non-crystalline In–Ga–Zn oxide with [In]:[Ga]:[Zn] = 2:1:2, Zn atom (bonded to 4 O; 3.85 Å from the defect) at interstitial H (charge -1; as a hydroxyl; nearest metals In at 2.6 Å, In at 2.6 Å, Zn at 2.8 Å, In at 2.9 Å and Zn at 3.1 Å) by r2SCAN (remark: such values missed their lab check; a learned potential made the glass; it may ionize in a larger cell; metals trap two of the electrons, and in HSE06 such forms are almost never as stable as charge +1) => QCC C_Q for Zn-67 -24.2 MHz, electric-field-gradient (EFG) asymmetry η 0.76
non-crystalline In–Ga–Zn oxide with [In]:[Ga]:[Zn] = 2:3:1, Zn atom (bonded to 4 O; 2.33 Å from the defect) at interstitial H (charge -1; as a hydroxyl; nearest metals Zn at 2.3 Å, Ga at 2.5 Å, In at 2.7 Å, In at 3.0 Å and Ga at 3.1 Å) by r2SCAN (remark: not checked against measurements; a learned potential made the glass; it may ionize in a larger cell; metals trap two of the electrons, and in HSE06 such forms are almost never as stable as charge +1; includes a lasting rearrangement of the glass; without the cell's charged background, about 0.2 eV higher per unit of positive charge; with the core hole its sign may differ) => Zn 1s XPS binding energy shift (initial-state approximation) referenced to the mean of all Zn sites in the defect-free film -0.07 eV, initial-state Zn 1s core-level binding energy shift relative to the same atom in the defect-free structure 0.03 eV
Ru(0001) covered by a quarter monolayer of hcp-hollow O in a (2×2) structure, band of the torsion of CH3 bonded to N (4 modes per cell) at the reacting site after the step Ti(NMe2)4 → Ti(NMe2)3* + NMe2*, slab model with a cell area of 1.0 nm² by PBEsol (remark: not checked against measurements; the product may have lower forms) => infrared intensity per cell for polarization perpendicular to the surface 10 km/mol
C–SiH₂ bond scission in cyclo[C(CH₃)(SiH₂)CHCHCHCH]* giving (MeCp)* + SiH₂* on Si-terminated ZrSi₂(021) (lattice axes c < a < b) by harmonic transition-state theory on RPBE//rev-vdW-DF2 => log10 of the forward rate constant in s⁻¹ at 200 °C 7.0, log10 of the forward rate constant in s⁻¹ at 300 °C 8.2, log10 of the forward rate constant in s⁻¹ at 400 °C 9.0, log10 of the reverse rate constant in s⁻¹ at 300 °C, per site at unit coverages 2.6
B on C's site near the interface of SiO2 on the polar faces of 4H-SiC, 1.3 Å into the 4H-SiC from interface 1, the Si face, (0001), of 4H-SiC against SiO2, at a site bonded to 4 Si by HISS (remark: one site in one model; includes a wider rearrangement of the stack; the same calculation in HSE06 missed its lab check) => disproportionation energy U_eff for 2 D^q → D^(q+1) + D^(q−1), q = 0 1.58 eV
Cu in place of Ni at the NiAl(110) / 3C-SiC(111) (Si-terminated) coincidence interface, Ni-site substitutional solute 1.1 Å off the interface plane, 1 solute per 1.16 nm², 10:14 surface-cell ratio, 10.9° in-plane rotation, SiC under 1.4% and -0.6% strain by r2SCAN (remark: not checked against measurements; an idealized interface, with no sites tried inside the SiC) => energy of the segregated solute minus that of the solute on a substitutional site in bulk NiAl -0.21 eV
monoclinic HfO2 (space group P21/c), S on O's site next to a vacancy of O, charge +1, spin 1/2, on the O site with 3 Hf at a mean 2.08 Å and the O site with 3 Hf at a mean 2.08 Å, about C1 symmetry, nucleus: Hf with 5 O at 2.07 to 2.16 Å and 1 S at 2.37 Å, 3.56 Å from the atom with the most spin by HSE06 => ∫(ρ↑ − ρ↓) dV over the atom's Voronoi cell 0.123 electrons, s-projected spin magnetization within the atom's PAW sphere 0.001 electrons, PAW-sphere p spin population of the atom 0.003 electrons, d-orbital spin population in the atom's PAW sphere 0.055 electrons
Al_4 cluster on α-cristobalite SiO₂(101) (2.4 OSiMe3/nm², 2.4 OH/nm²), unreacted on the surface by r²SCAN+rVV10 (remark: this method missed its lab check; may include a change of the surface itself; an atom lies within the surface; rests on an intact structure that is metastable against reacting with the surface; the flat form isn't level) => E(heaped or upright) − E(flat-lying) -0.62 eV
zincblende BAs, diffusion of interstitial Pt, path: the lowest for long-range travel, charge 0 by PBEsol (remark: not checked against measurements) => migration energy barrier 1.24 eV, volume of migration, defined as +∂Em/∂p 5.5 Å3, strain derivative of the migration barrier for biaxial strain in the (001) plane (tensile positive), minimum over orientations -105 meV/%, rate of change of the diffusion barrier with equibiaxial tensile strain in the (001) plane, highest value over orientations -6 meV/%, min. dE_m/dε over orientations (uniaxial stress ∥ [110], tensile ε > 0) -97 meV/%, max. dE_m/dε over orientations (uniaxial stress ∥ [110], tensile ε > 0) 91 meV/%
amorphous oxide of In and Ga in the atomic ratio 3:1, Ga atom (bonded to 4 O; 3.82 Å from the defect) at an O vacancy with one H 2.3 Å away (charge -1; as H on metal; the missing O was bonded to 4 In; the metals nearest to the vacant site are Ga at 1.6 Å, In at 2.2 Å, In at 2.3 Å, In at 2.6 Å and In at 3.7 Å) by r2SCAN (remark: not checked against measurements; a learned potential made the glass; it may ionize in a larger cell; metals trap two of the electrons, and in HSE06 such forms are almost never as stable as charge +1; without the cell's charged background, about 0.2 eV higher per unit of positive charge; with the core hole its sign may differ) => Ga 1s XPS binding energy shift (initial-state approximation) referenced to the mean of all Ga sites in the defect-free film -0.14 eV, initial-state Ga 1s core-level binding energy shift relative to the same atom in the defect-free structure 0.10 eV
SiH₃SiHSiH₃ on the Si-terminated CoSi₂(111) surface bearing 0.7 1,4-diisopropyl-1,4-diazabutadiene ligands per nm², 1.49 nm² cell, iPr-dad: 1,4-diisopropyl-1,4-diazabutadiene by RPBE//rev-vdW-DF2 (remark: the same calculation in rev-vdW-DF2 missed its lab check on clean surfaces; a pose with a barely broken bond is lower; an adsorbed state may be short-lived; a bond is so stretched that an adsorbate may be little more than its pieces; the clean surface was searched harder than the layer; the clean surface's cell may differ in width) => shift in adsorption energy vs. the clean surface (positive if weaker) 0.42 eV
gas-phase reaction W(CH₃)₅Cl + HCl → W(CH₃)₄Cl₂ + CH₄ by transition-state theory with Eckart tunneling on ωB97M-V//ωB97X-D3(BJ) (remark: this method missed its lab check on rates) => log10 rate constant (cm3 molecule-1 s-1, 100 °C, high-P limit) -20.7, log10 rate constant (cm3 molecule-1 s-1, 200 °C, high-P limit) -19.4, log10 rate constant (cm3 molecule-1 s-1, 300 °C, high-P limit) -18.5, log10 rate constant (cm3 molecule-1 s-1, 400 °C, high-P limit) -17.8